Calculated properties

Formula; Case; Method; Remark; Inter-sample standard deviation of the defect formation energy at its most stable site, charge +2 [eV]
oxygen vacancy in amorphous indium–gallium–zinc oxide (In:Ga:Zn atomic ratio 5:1:3); electron chemical potential at the CBM, ½O2 as the reservoir; HSE06; "a learned potential made the glass; not checked against measurements"; 0.16